We ran PBE on PtMoS4 (P2/m) and found that its density of states within about 0.2 eV of the Fermi level is 0.560 states/eV per atom. When CoAg (Cmmm) is calculated with r2SCAN, the density of states within about 0.2 eV of the Fermi level is 0.610 states/eV per atom, the mean Fermi velocity is 4.803 10⁵ m/s, the spin polarisation near the Fermi level is -57.99 % and the largest spin moment on one atom is 2.076 μB. When CdPbAs2 (P-4m2) (at a pressure of 4 GPa) is calculated with PBE (remark: doubtful), the density of states within about 0.2 eV of the Fermi level is 0.132 states/eV per atom. We ran WC on B2 NiAl (Pm-3m) (+1.6% biaxial strain in the (110) plane, other dimensions held) and found that its density of states within about 0.2 eV of the Fermi level is 0.425 states/eV per atom and its mean Fermi velocity is 7.234 10⁵ m/s. When HfZr2Ga (Fm-3m) is calculated with WC, the density of states within about 0.2 eV of the Fermi level is 1.294 states/eV per atom and the mean Fermi velocity is 2.622 10⁵ m/s. We ran SCAN on Pb3Ge5 (P3m1) and found that its density of states within about 0.2 eV of the Fermi level is 0.309 states/eV per atom. When Mg4Ag3Au (Im-3m) ((001) biaxial strain, ε = -2.25%) is calculated with PBEsol, the density of states within about 0.2 eV of the Fermi level is 0.279 states/eV per atom and the mean in-plane stress, positive in tension is -1.437 GPa. When Sr2ZrFeO6 (Fm-3m) is calculated with LAK, the density of states within about 0.2 eV of the Fermi level is 0.423 states/eV per atom, the spin polarisation near the Fermi level is -99.96 % and the largest spin moment on one atom is 1.818 μB. When CoAl (cobalt aluminide) (R-3m) is calculated with PBEsol, the density of states within about 0.2 eV of the Fermi level is 0.899 states/eV per atom, the mean Fermi velocity is 3.453 10⁵ m/s, the spin polarisation near the Fermi level is -26.83 %, the largest spin moment on one atom is 0.654 μB and the energy relative to the CsCl type structure is 376.9 meV/atom. We ran GFN1-xTB (tight binding) on Si5C2Ge3 (I-4m2) (+1% biaxial strain in the (001) plane) and found that its density of states within about 0.2 eV of the Fermi level is 0.064 states/eV per atom, its energy relative to the unstrained cell is 1.786 meV/atom and its mean in-plane stress, positive in tension is 1.780 GPa. We ran LDA (VWN) on Ti2NbCP2 (P3m1) and found that its density of states within about 0.2 eV of the Fermi level is 0.600 states/eV per atom. When CoNiGeSi (P2_1) ((010) biaxial strain, ε = +3%) is calculated with PW91, the density of states within about 0.2 eV of the Fermi level is 0.480 states/eV per atom.